Simulation summary

HISS predicts that interstitial O near the interface of Al2O3 on cation-terminated In0.5Ga0.5As(001) (0.7 Å into the In0.5Ga0.5As from interface 2, the lower cation-terminated (001) face of In0.5Ga0.5As against Al2O3, bonded to 1 Al + 1 Ga + 1 In at charge 0, bonded to 1 Al + 1 Ga at charge -2) (remark: one site in one model; a metastable level in HSE06; the defect moves or rebonds away from this site; not converged with the cell's size; the same calculation in HSE06 missed its lab check) has an Et − Ev (-1/-2), In₀.₅Ga₀.₅As of 0.27 eV.
HISS predicts that As_Ga near the interface of pseudomorphic In₀.₅Ga₀.₅As on InP(001) (8.1 Å deep in In₀.₅Ga₀.₅As, measured from interface 1, 4-fold coordinated by As) (remark: one site in one model; the same calculation in HSE06 missed its lab check) has an Et − Ev (+2/+1), In₀.₅Ga₀.₅As of 0.32 eV and an Et − Ev (+1/0), In₀.₅Ga₀.₅As of 0.63 eV.